r2SCAN with HSE06 band edges predicts that Co on Ti's site in Ag2Ti4O9 (C2/m) (site 4i at 0.3 0 0.61) has a number of unpaired electrons in the +1 charge state of 0.00, a number of unpaired electrons in the 0 charge state of 1, a number of unpaired electrons in the -1 charge state of 0.00 and a number of unpaired electrons in the -2 charge state of 3.
r2SCAN with HSE06 band edges predicts that the point defect v$_{Na}$ in NaZnPO$_{4}$ (P2$_{1}$/c) (remark: further charges may be stable) has a ZPL (e⁻ capture at q = 0) of 4.08 eV, a d$_{FC}$ (electron capture, initial charge state 0) of 1.45 eV, an average phonon energy for electron capture in charge state 0 of 75 meV, a lower-bound Huang-Rhys factor for capture of an electron by the defect with charge 0 of 19.4, a classical activation energy for non-radiative electron capture by a centre of charge 0 of 1.20 eV and a photoluminescence peak energy for radiative recombination of a conduction-band electron with the defect in charge state 0 of 2.64 eV.
r2SCAN with HSE06 band edges gives the point defect v$_{Lu}$ in Lu$_{2}$WO$_{6}$ (P2$_{1}$2$_{1}$2$_{1}$) (4a position with (x, y, z) = (0.01, 0.1, 0.47)) (remark: further charges may be stable) a number of unpaired electrons in the +2 charge state of 1, a number of unpaired electrons in the +1 charge state of 0.00, a number of unpaired electrons in the -2 charge state of 1 and a number of unpaired electrons in the -3 charge state of 0.00.
r2SCAN with HSE06 band edges predicts that Ag$_{3}$Cu$_{3}$P$_{2}$S$_{8}$ (P1) (remark: only lower bounds) has a p-type pinning energy E$_{pin}$(p) − E$_{VBM}$ of -0.74 eV and an n-type Fermi-level limit below the conduction band edge of 1.37 eV.
r2SCAN+rVV10 predicts that C$_{2}$H$_{4}$NaO$_{6}$P (P2/c) has an exfoliation energy (E$_{exf}$) of 38.5 meV/Å^2, a layer exfoliation energy (ΔE$_{exf}$) of 54 meV/atom, an exfoliation energy of the unrelaxed monolayer of 51.1 meV/Å^2 and an ionisation energy I of the free-standing layer of 6.51 eV.
r2SCAN+rVV10 with HSE06 band edges predicts that the point defect As$_{S}$ in AgScP$_{2}$S$_{6}$ (P-31c) (under the most favorable growth conditions for the defect) has a formation energy with the Fermi level at midgap of 1.36 eV.
r2SCAN with HSE06 band edges gives the point defect Mg$_{i}$ in calcite-type MgCO$_{3}$ (under the most favorable growth conditions for the defect) (remark: further charges may be stable) a formation energy with the Fermi level at midgap of 5.34 eV.
hybrid DFT (HSE06) gives the (1 0 2) surface of Ba$_{2}$In$_{5}$P$_{5}$ (Pnma) (2 In termination above 2 P, from the bulk band edges) an electron affinity χ of 2.78 eV.
r2SCAN+rVV10 with HSE06 band edges gives the point defect H$_{i}$ in HgZn$_{2}$Se$_{3}$ (Cc) a charge-state transition level (+1/0) referenced to the VBM of 1.43 eV and a charge-state transition level (+1/0) under the CBM of 0.01 eV.
DFT (r2SCAN) gives the (01-12) surface of Sc$_{2}$(CN$_{2}$)$_{3}$ (R-3c) (N termination above C) a shift of the outer N atoms toward the vacuum, relative to the slab midplane of -0.17 Å.
r2SCAN with HSE06 band edges gives the point defect Ta$_{C}$ in Si$_{2}$(CN$_{2}$)N$_{2}$ (Aea2) (equilibrated with the crystal's decomposition phases) (remark: further charges may be stable) a charge-state +1 formation energy (E$_{F}$ at the VB maximum) of 1.74 eV, a charge-state 0 formation energy (E$_{F}$ at the VB maximum) of 4.90 eV, a charge-state -1 formation energy (E$_{F}$ at the VB maximum) of 8.38 eV, a charge-state -2 formation energy (E$_{F}$ at the VB maximum) of 12.72 eV and a charge-state -3 formation energy (E$_{F}$ at the VB maximum) of 17.01 eV.
r2SCAN+rVV10 gives the (0 2 1) surface of C$_{14}$H$_{18}$O$_{12}$S$_{2}$Zn (P-1) (O termination above 3 H) a surface energy γ of 0.20 J/m^2.
DFT (r2SCAN) predicts that the (1 0 1) surface of A-site-ordered BaLaMn$_{2}$O$_{6}$ (half a layer of BaO termination above MnO$_{2}$) has a surface energy γ of 1.28 J/m^2.
r2SCAN+rVV10 with HSE06 band edges gives the point defect Nb$_{Mo}$ in 3R-MoSe$_{2}$ (under the most favorable growth conditions for the defect) a charge-state 0 formation energy (E$_{F}$ at the VB maximum) of 0.25 eV and a charge-state -1 formation energy (E$_{F}$ at the VB maximum) of 0.34 eV.
DFT (r2SCAN) gives the (14-50) surface of BaGeF$_{6}$ (R-3) (F (out of BaGeF$_{2}$) termination above half a layer of F, half a layer of F, BaGeF (out of BaGeF$_{2}$) and 2 F) a filled surface-state level above E$_{v}$ of 0.46 eV and an isotropic surface stress f (tensile positive) of 0.6 N/m.
DFT (r2SCAN) gives paratellurite (TeO$_{2}$) a ΔH$_{f}$ of -1.06 eV per atom. In experiments on it, the formation enthalpy is -322.6 kJ/mol (298 K).
DD-RSH-CAM gives the point defect Ge$_{N}$ in orthorhombic MgGeN$_{2}$ (4a position with (x, y, z) = (0.1, 0.14, 0.41)) (remark: further charges may be stable) a charge-state transition level (+3/+2) under the CBM of 3.43 eV, a charge-state transition level (+2/+1) referenced to the VBM of 1.44 eV, a charge-state transition level (+2/+1) under the CBM of 3.41 eV, a charge-state transition level (+1/0) referenced to the VBM of 1.90 eV, a charge-state transition level (+1/0) under the CBM of 2.96 eV and a charge-state transition level (0/-1) referenced to the VBM of 3.30 eV.
DFT (r2SCAN) predicts that the point defect v$_{Ag}^{0}$ in Ag$_{7}$AsS$_{6}$ (P2$_{1}$3) (12b position, fractional coordinates (0.01, 0.28, 0.01), silver-rich conditions) has a defect formation energy of 0.90 eV.
r2SCAN+rVV10 gives the (1 1 0) surface of rock salt SnSb (SnSb termination above SnSb) a surface energy γ of 0.68 J/m^2.
hybrid DFT (HSE06) predicts that the N$_{Ge}$–O$_{i}$ pair in alpha-Ge has a complex binding energy (Fermi level at the valence band maximum, energy released on pairing) of 0.74 eV, a complex binding energy (Fermi level in the middle of the gap, energy released on pairing) of 0.84 eV, a complex binding energy (Fermi level at the conduction band minimum, energy released on pairing) of 0.84 eV and a complex binding energy (neutral defects, energy released on pairing) of 0.82 eV.
DFT (r2SCAN) predicts that the (0 1 1) surface of CuRhSnS$_{4}$ (Imma) (half a layer of Sn termination above Cu, from the bulk band edges) has an E$_{vac}$ − E$_{VBM}$ of 5.19 eV.
DFT (r2SCAN) predicts that the (0001) surface of YZnGa (P63/mmc) (ending in ZnGa over Y) has a vacuum work function of 4.37 eV.
DFT (r2SCAN) predicts that the (103) surface of HfZrAu (I4mm) (ending in ZrAu over Hf) has a vacuum work function of 4.01 eV.
DFT (r2SCAN) gives the (01-12) surface of alpha-Ga$_{2}$O$_{3}$ (R-3c) (O termination above Ga) a shift of the outer O atoms toward the vacuum, relative to the slab midplane of -0.03 Å.